DFT results

| Crystal | Symmetry | System | Theory | Remark | Result |
|---|---|---|---|---|---|
| LaPd₄Zn | Cmmm, #65 | (100)-plane biaxial strain: -4.5%, cell clamped out of plane | r²SCAN | without LO-TO splitting | highest zone-center phonon 303 cm-1 |
| Ca₃Ta₂O₈ | R3̄m, #166 | - | PBEsol | - | volume 14.3 Å³/atom |
| SnSi₅ | I4̄m2, #119 | at 1.5 gigapascals | PET-OMAD-S (machine-learned potential) | - | mean lattice thermal conductivity at 300 K 28.46 W/(m K); lattice thermal conductivity across the c axis at 300 K 33.38 W/(m K); mean lattice thermal conductivity at 300 K with a single isotope of each element 30.34 W/(m K) |
| V6Mo3MnCr2 | Cmmm | - | PBEsol | - | bulk modulus 243 GPa |
| BeMg3SeTeS2 | Cm | +1.6% uniaxial strain along [010], other dimensions held | DD-r2SCANH+SOC | - | theoretical band gap 4.10 eV |
| 1T-VSe₂ | - | +2% [0001] uniaxial strain | LDA | doubtful | energy relative to the unstrained cell 0.487 meV/atom; uniaxial stress, positive in tension 0.694 GPa |
| Zr₃VO | Pm3̄m, #221 | - | r²SCAN | without LO-TO splitting | highest zone-center phonon 524 cm-1 |
| SrZn₄Si₃ | P4/mmm, #123 | - | PET-OMat-S (machine-learned potential) | - | shear modulus (Hill average) 39.57 GPa; Young's modulus (Hill average) 98.60 GPa; elastic constant C11 109.5 GPa; elastic constant C12 40.26 GPa; elastic constant C13 40.88 GPa; elastic constant C33 119.3 GPa |